DFT results

1. a free-standing (010) film of 6 cation layers cut from polar orthorhombic (Pca21) ZrO2, polar axis c, 2×1 cell, bare, doped with 1 Ge for Zr per 54 Å² cell, dopants in the second cation layer: r2SCAN+rVV10 (remark: not checked against measurements) layer-resolved mean bond-vector change on doping, cation layer 1 from the dopant side 0.11 Å, layer-resolved mean bond-vector change on doping, cation layer 2 from the dopant side 0.18 Å, layer-resolved mean bond-vector change on doping, cation layer 3 from the dopant side 0.10 Å, layer-resolved mean bond-vector change on doping, cation layer 4 from the dopant side 0.03 Å, layer-resolved mean bond-vector change on doping, cation layer 5 from the dopant side 0.02 Å, layer-resolved mean bond-vector change on doping, cation layer 6 from the dopant side 0.01 Å
2. unsupported w-ZnO(0001) film (P6_3mc, 7 cation layers), 2×2 cell, with 2 × (OH⁻ added on the positive face and H⁺ added on the negative face), doped with 1 In for Zn and 1 N for O per 36 Å² cell, dopants in the middle layers: r2SCAN+rVV10 (remark: not checked against measurements) average change in bond vectors upon doping, cation layer 1 counted from the polarization-positive face 0.01 Å, average change in bond vectors upon doping, cation layer 2 counted from the polarization-positive face 0.01 Å, average change in bond vectors upon doping, cation layer 3 counted from the polarization-positive face 0.05 Å, average change in bond vectors upon doping, cation layer 4 counted from the polarization-positive face 0.08 Å, average change in bond vectors upon doping, cation layer 5 counted from the polarization-positive face 0.05 Å, average change in bond vectors upon doping, cation layer 6 counted from the polarization-positive face 0.02 Å
3. a free-standing (010) film of 6 cation layers cut from polar orthorhombic (Pca21) Hf0.5Zr0.5O2, polar axis c, Hf and Zr in alternate planes, 2×1 cell, bare, doped with 2 Gd for Hf and 1 O vacancy per 53 Å² cell, dopants in the outermost cation layer: r2SCAN+rVV10 (remark: not checked against measurements) layer-resolved mean bond-vector change on doping, cation layer 1 from the dopant side 0.68 Å, layer-resolved mean bond-vector change on doping, cation layer 2 from the dopant side 0.28 Å, layer-resolved mean bond-vector change on doping, cation layer 3 from the dopant side 0.10 Å, layer-resolved mean bond-vector change on doping, cation layer 4 from the dopant side 0.02 Å, layer-resolved mean bond-vector change on doping, cation layer 5 from the dopant side 0.01 Å, layer-resolved mean bond-vector change on doping, cation layer 6 from the dopant side 0.00 Å